amorphous InGaZnO4 cooled from the melt at 270 K/ps, Zn atom (bonded to 4 O; 3.80 Å from the defect) at interstitial H (charge -1; as a hydroxyl; nearest metals In at 2.6 Å, In at 2.7 Å, Ga at 2.8 Å, In at 2.8 Å and In at 3.0 Å); DFT (r2SCAN) (remark: such values missed their lab check; a learned potential made the glass; metals trap two of the electrons, and in HSE06 such forms are almost never as stable as charge +1; includes a lasting rearrangement of the glass); quadrupole coupling C_Q of ⁶⁷Zn: 21.6 MHz; field-gradient asymmetry η: 0.65